Simulation summary

* a-HfO2 carrying 6.7 OH nm⁻², 3.3 nm⁻² of which were then replaced by F, recoil ejection of HfF2 from the surface, outward kick normal to the surface on all of HfF2 including shared ligands, 4 Hf-O and 1 F-Hf bonds to the surface, Hf 1.91 Å below the highest atom, A = 1.19 nm², T = 0 K: RPBE on r2SCAN geometries (remark: not checked against measurements; a learned potential made the glass) neutral HfF2 removal energy at frozen geometry 14.44 eV